Relaxed structures from a DFT study of Ga on Si's site in SiC (F-43m); 3C polytype

They can include metastable forms, forms that only their symmetry keeps from distorting, and reference structures, such as a clean host or a free molecule. Many lattices were held, and may come from another functional. Learned potentials proposed many of the starting structures, and made any amorphous part.

A supercell with the defect (108 C, 1 Ga and 107 Si atoms, net moment 1 μB), relaxed in HSE06:
216
Lattice="0 13.0701 0 -13.0701 0 0 0 0 13.0701" pbc="T T T"
Si -8.706 0.001 0.007
Si -4.362 0 0.004
Si -10.887 2.179 0.003
Si -6.534 2.179 0
Si -8.712 4.358 0.001
Si -4.356 4.356 -0.001
Si 0 4.36 0.003
Si -10.892 6.535 0.001
Si -6.535 6.535 0.001
Si -2.179 6.533 0
Si -8.713 8.713 0.002
Si -4.358 8.711 0.001
Si -0.002 8.706 0.007
Si -10.892 10.893 0
Si -6.535 10.891 0.002
Si -2.18 10.887 0.003
C -11.98 1.09 1.09
C -7.619 1.09 1.093
C -3.268 1.089 1.089
C -9.8 3.271 1.092
C -5.445 3.268 1.088
C -1.09 3.267 1.089
C -11.979 5.449 1.092
C -7.624 5.447 1.09
C -3.268 5.445 1.088
C -9.802 7.625 1.091
C -5.447 7.623 1.09
C -1.091 7.62 1.093
C -11.981 9.801 1.091
C -7.625 9.802 1.091
C -3.271 9.8 1.091
C -9.801 11.98 1.091
C -5.449 11.979 1.093
C -1.09 11.98 1.089
Si -10.891 0.001 2.177
Si -6.534 0.003 2.177
Si -2.179 0 2.177
Si -8.711 2.181 2.178
Si -4.357 2.179 2.177
Si 0.001 2.179 2.178
Si -10.891 4.358 2.179
Si -6.535 4.358 2.178
Si -2.18 4.357 2.177
Si -8.714 6.536 2.179
Si -4.358 6.534 2.178
Si -0.002 6.535 2.177
Si -10.893 8.714 2.178
Si -6.536 8.714 2.179
Si -2.181 8.711 2.178
Si -8.713 10.892 2.178
Si -4.358 10.891 2.178
Si -0.001 10.891 2.177
C -9.801 1.091 3.265
C -5.45 1.09 3.262
C -1.09 1.09 3.267
C -11.98 3.27 3.265
C -7.624 3.27 3.267
C -3.27 3.27 3.264
C -9.802 5.448 3.268
C -5.447 5.447 3.267
C -1.091 5.449 3.263
C -11.98 7.624 3.266
C -7.625 7.625 3.268
C -3.27 7.624 3.267
C -9.801 9.802 3.267
C -5.447 9.802 3.268
C -1.092 9.802 3.266
C -11.981 11.982 3.267
C -7.622 11.98 3.265
C -3.271 11.981 3.264
Si -8.706 0.007 4.348
Si -4.364 0.002 4.349
Si -0.001 4.363 4.35
Si -0.001 0.001 4.357
Si -10.891 2.183 4.354
Si -6.534 2.181 4.354
Si -2.181 2.181 4.354
Si -8.713 4.358 4.356
Si -4.358 4.358 4.355
Si -10.893 6.535 4.357
Si -6.536 6.536 4.358
Si -2.181 6.534 4.355
Si -8.715 8.715 4.358
Si -4.358 8.713 4.356
Si -0.008 8.708 4.351
Si -10.893 10.894 4.353
Si -6.535 10.893 4.356
Si -2.184 10.892 4.354
C -11.98 1.094 5.44
C -7.622 1.092 5.444
C -3.285 1.091 5.428
C -9.801 3.269 5.445
C -5.448 3.271 5.443
C -1.09 3.283 5.429
C -11.98 5.447 5.445
C -7.625 5.448 5.445
C -3.27 5.448 5.443
C -9.802 7.625 5.445
C -5.447 7.625 5.445
C -1.092 7.623 5.445
C -11.978 9.793 5.435
C -7.624 9.802 5.444
C -3.27 9.802 5.445
C -9.788 11.978 5.432
C -5.448 11.98 5.444
C -1.096 11.982 5.441
Si -10.877 0.018 6.521
Si -6.534 0.001 6.534
Si -2.194 0.012 6.523
Si -8.71 2.183 6.534
Si -4.36 2.18 6.53
Si -0.011 2.191 6.523
Si -10.892 4.356 6.536
Si -6.535 4.359 6.534
Si -2.179 4.359 6.53
Si -8.713 6.535 6.536
Si -4.358 6.535 6.534
Si -0.001 6.534 6.535
Si -10.894 8.711 6.538
Si -6.535 8.713 6.536
Si -2.183 8.711 6.536
Si -8.71 10.894 6.536
Si -4.357 10.893 6.536
Si -0.02 10.883 6.524
C -1.145 1.144 7.545
C -11.885 11.889 7.529
C -9.797 1.094 7.623
C -5.446 1.09 7.623
C -11.979 3.267 7.623
C -7.622 3.271 7.624
C -3.278 3.277 7.619
C -9.802 5.447 7.624
C -5.449 5.449 7.623
C -1.09 5.445 7.624
C -11.982 7.625 7.625
C -7.623 7.623 7.623
C -3.27 7.622 7.624
C -9.791 9.792 7.621
C -5.447 9.801 7.624
C -1.096 9.8 7.626
C -7.624 11.982 7.625
C -3.269 11.98 7.623
Si -8.712 0.002 8.715
Si -10.879 2.192 8.724
Si -6.534 2.179 8.713
Si -2.185 2.183 8.702
Si -13.068 4.354 8.711
Si -8.707 4.363 8.715
Si -4.36 4.36 8.713
Si -10.891 6.534 8.715
Si -6.535 6.534 8.715
Si -2.179 6.534 8.713
Si -8.707 8.708 8.721
Si -4.364 8.706 8.715
Si -0.002 8.714 8.715
Si -10.88 10.882 8.734
Si -6.534 10.891 8.715
Si -2.194 10.881 8.727
Si -4.356 13.068 8.712
Ga -0.04 0.035 8.752
C -7.624 1.09 9.804
C -3.264 1.085 9.8
C -9.786 3.283 9.803
C -5.445 3.267 9.803
C -1.086 3.262 9.799
C -11.98 5.445 9.803
C -7.62 5.45 9.804
C -3.267 5.445 9.803
C -9.802 7.623 9.805
C -5.449 7.62 9.804
C -1.09 7.624 9.803
C -11.983 9.8 9.808
C -7.622 9.802 9.806
C -3.284 9.786 9.805
C -9.797 11.982 9.809
C -5.446 11.98 9.803
C -11.901 1.144 9.858
C -1.147 11.904 9.861
Si -10.879 0.011 10.907
Si -6.534 0 10.893
Si -13.059 2.183 10.897
Si -8.711 2.181 10.895
Si -4.354 2.176 10.89
Si -10.887 4.359 10.892
Si -6.534 4.357 10.893
Si -2.176 4.353 10.889
Si -8.712 6.534 10.894
Si -4.357 6.533 10.893
Si 0 6.534 10.892
Si -10.892 8.711 10.896
Si -6.534 8.711 10.895
Si -2.182 8.711 10.895
Si -8.71 10.891 10.897
Si -4.36 10.887 10.894
Si -0.013 10.881 10.907
Si -2.187 13.057 10.9
C -9.785 1.09 11.998
C -5.445 1.089 11.981
C -1.087 1.085 11.977
C -11.976 3.277 11.991
C -7.621 3.27 11.983
C -3.266 3.265 11.979
C -9.8 5.448 11.984
C -5.445 5.445 11.982
C -1.089 5.444 11.98
C -11.981 7.622 11.983
C -7.624 7.624 11.983
C -3.27 7.621 11.983
C -9.802 9.802 11.983
C -5.448 9.8 11.984
C -1.091 9.786 11.997
C -11.98 11.979 11.982
C -7.621 11.98 11.984
C -3.28 11.976 11.993
Si -2.177 2.176 13.068
Si -13.068 13.068 13.069
